First-principles data

Compound & Functional & Remark & Activation barrier from the adsorbed reactant [eV] \\
\hline
the reaction CH2C(C)CC(CH)CH2* → CH2C(C)CC(CH)CH* + H* on Ru(10-15) & r²SCAN+rVV10//rev-vdW-DF2 & the same calculation in rev-vdW-DF2 missed its lab check & 1.11 \\